Simulation summary

At the DFT-PBEsol level, WNb2Mo3Co7 in R3m shows a unit cell dimension a of 4.725 Å, a c-axis length of 25.34 Å, a density ρ of 10.88 g/cm^3 and an average distance from each atom to its closest neighbor of 2.465 Å.